Calculated properties

crystal  case  theory  remark  result
underdense amorphous InGaZnO4 of density 5.53 g/cm³  In atom (bonded to 6 O at 2.15 to 2.32 Å), undefected host, quenched structure no. 4  r2SCAN with semicore states  such values missed their lab check, which had only other elements; a learned potential made the glass  quadrupole coupling C_Q of ¹¹⁵In 128 MHz
In-Ga-Zn oxide (amorphous, 3:1:1 metal atomic ratio)  In atom (bonded to 5 O; 3.48 Å from the defect) at an O vacancy (charge +2; the missing O was bonded to 2 In, 1 Ga and 1 Zn; nearest metals Zn at 2.1 Å, In at 2.4 Å, Ga at 2.5 Å, In at 2.7 Å and Zn at 3.3 Å)  r2SCAN meta-GGA  such values missed their lab check, which had only other elements; a learned potential made the glass; includes a lasting rearrangement of the glass  quadrupole coupling C_Q of ¹¹⁵In -212 MHz; field-gradient asymmetry η 0.62
amorphous In-Ga-Zn oxide (In:Ga:Zn = 2:1:1)  In atom (bonded to 5 O at 2.06 to 2.25 Å), defect-free, quenched sample 2  r2SCAN meta-GGA  such values missed their lab check, which had only other elements; a learned potential made the glass; the sign means little, as η is near 1  quadrupole coupling C_Q of ¹¹⁵In -290 MHz; field-gradient asymmetry η 0.94
amorphous In-Zn oxide (In:Zn = 5:1)  In atom (bonded to 5 O at 2.09 to 2.19 Å), defect-free, quenched sample 2  HSE06 on r2SCAN geometries  such values missed their lab check, which had only other elements; a learned potential made the glass  quadrupole coupling C_Q of ¹¹⁵In 250 MHz
amorphous ternary oxide containing indium and gallium in a mole ratio of 3 to 1  In atom (bonded to 6 O; 3.80 Å from the defect) at an O vacancy holding two H (charge 0; as two H on metals; the missing O was bonded to 3 In; nearest metals In at 1.9 Å, In at 2.1 Å, In at 2.1 Å, In at 3.7 Å and In at 3.7 Å)  HSE06 on r2SCAN geometries  such values missed their lab check, which had only other elements; a learned potential made the glass  quadrupole coupling C_Q of ¹¹⁵In 210 MHz
In-Ga-Zn oxide (amorphous, 1:1:2 metal atomic ratio)  In atom (bonded to 6 O at 2.09 to 2.31 Å), undefected host, quenched structure no. 3  r2SCAN with semicore states  such values missed their lab check, which had only other elements; a learned potential made the glass  quadrupole coupling C_Q of ¹¹⁵In -215 MHz
amorphous In-Ga-Zn oxide (In:Ga:Zn = 4:2:3)  In atom (bonded to 5 O at 2.01 to 2.33 Å), defect-free, quenched sample 1  r2SCAN meta-GGA  such values missed their lab check, which had only other elements; a learned potential made the glass; the sign means little, as η is near 1  quadrupole coupling C_Q of ¹¹⁵In -275 MHz; field-gradient asymmetry η 0.98
In-Ga-Zn oxide (amorphous, 2:2:1 metal atomic ratio)  In atom (bonded to 5 O; 2.84 Å from the defect) at interstitial H (charge -1; as H on metal; nearest metals Zn at 1.6 Å, In at 2.1 Å, Ga at 2.7 Å, In at 2.8 Å and In at 3.3 Å)  LAK on r2SCAN geometries  such values missed their lab check, which had only other elements; a learned potential made the glass; usually not the lowest form at this charge; includes a lasting rearrangement of the glass  quadrupole coupling C_Q of ¹¹⁵In -225 MHz
In-Ga-Zn oxide (amorphous, 4:1:1 metal atomic ratio)  In atom (bonded to 6 O; 3.63 Å from the defect) at an O vacancy holding two H (charge 0; as two H on metals; the missing O was bonded to 4 In; nearest metals In at 2.2 Å, In at 2.2 Å, In at 2.2 Å, In at 2.3 Å and In at 3.7 Å)  HSE06 on r2SCAN geometries  such values missed their lab check, which had only other elements; a learned potential made the glass; includes a lasting rearrangement of the glass  quadrupole coupling C_Q of ¹¹⁵In -193 MHz
amorphous In-Ga-Zn oxide (In:Ga:Zn = 3:1:2)  In atom (bonded to 5 O; 2.83 Å from the defect) at interstitial H (charge -1; as H on metal; nearest metals Zn at 1.7 Å, In at 1.9 Å, In at 2.8 Å, Zn at 3.0 Å and Zn at 3.2 Å)  LAK on r2SCAN geometries  such values missed their lab check, which had only other elements; a learned potential made the glass; usually not the lowest form at this charge; includes a lasting rearrangement of the glass; the sign means little, as η is near 1  quadrupole coupling C_Q of ¹¹⁵In 126 MHz
amorphous In-Ga-Zn oxide (In:Ga:Zn = 10:1:1)  In atom (bonded to 6 O; to 5 O without the defect; 3.97 Å from the defect) at interstitial H (charge -1; as a hydroxyl; nearest metals In at 2.4 Å, In at 2.5 Å, In at 2.6 Å, In at 2.7 Å and In at 2.9 Å)  r2SCAN meta-GGA  such values missed their lab check, which had only other elements; a learned potential made the glass; the structure isn't a minimum in HSE06; it may ionize in a larger cell; metals trap two of the electrons, and in HSE06 such forms are almost never as stable as charge +1; includes a lasting rearrangement of the glass  quadrupole coupling C_Q of ¹¹⁵In 125 MHz; field-gradient asymmetry η 0.57
In-Ga-Zn oxide (amorphous, 1:2:1 metal atomic ratio)  In atom (bonded to 6 O; 3.59 Å from the defect) at interstitial H (charge -1; as a hydroxyl; nearest metals Ga at 2.5 Å, Ga at 2.6 Å, Ga at 2.6 Å, In at 2.7 Å and Ga at 3.4 Å)  r2SCAN meta-GGA  such values missed their lab check, which had only other elements; a learned potential made the glass; metals trap two of the electrons, and in HSE06 such forms are almost never as stable as charge +1; includes a lasting rearrangement of the glass  quadrupole coupling C_Q of ¹¹⁵In 180 MHz; field-gradient asymmetry η 0.74
amorphous In-Zn oxide (In:Zn = 1:1)  In atom (bonded to 5 O; 2.96 Å from the defect) at interstitial H (charge -1; as H on metal; nearest metals Zn at 1.7 Å, In at 1.8 Å, Zn at 2.7 Å, Zn at 2.8 Å and Zn at 2.8 Å)  HSE06 on r2SCAN geometries  such values missed their lab check, which had only other elements; a learned potential made the glass; usually not the lowest form at this charge  quadrupole coupling C_Q of ¹¹⁵In -231 MHz
In2O3 in the amorphous phase  In atom (bonded to 5 O; 3.64 Å from the defect) at an O vacancy (charge +2; the missing O was bonded to 3 In; nearest metals In at 2.5 Å, In at 2.7 Å, In at 2.8 Å, In at 2.9 Å and In at 3.6 Å)  r2SCAN meta-GGA  such values missed their lab check, which had only other elements; a learned potential made the glass  quadrupole coupling C_Q of ¹¹⁵In 183 MHz; field-gradient asymmetry η 0.69
In-Ga-Zn oxide (amorphous, 5:1:6 metal atomic ratio)  In atom (bonded to 5 O; 3.00 Å from the defect) at an O vacancy (charge +2; the missing O was bonded to 3 In; nearest metals In at 2.3 Å, In at 2.5 Å, In at 3.0 Å, In at 3.2 Å and In at 3.3 Å)  r2SCAN meta-GGA  such values missed their lab check, which had only other elements; a learned potential made the glass; includes a lasting rearrangement of the glass  quadrupole coupling C_Q of ¹¹⁵In 198 MHz; field-gradient asymmetry η 0.25